Q: What does DFT (PBEsol) give for chromium-site sodium (Na_Cr) in C15 TiCr2 (1 in 16)?
A: The substitutional energy is 5.44 eV.

Q: What does HSE12s give for Cd substituting for Au in BaMg2AuSi [I4mm] (1 in 5)?
A: The N(E) within ~0.4 eV of E_F is 0.361 states/eV per atom.

Q: What does DFT (PBEsol) give for a (110)-oriented slab of W-Ir-Rh compound W2IrRh (about 8 Å thick, with Ni for the outermost Rh)?
A: The WF is 4.69 eV.

Task: estimate the DFT (r2SCAN) result for the (10-10) surface of Na3Bi [P-3c1] (13.5 Å film).
Answer: surface energy γ 0.40 J/m²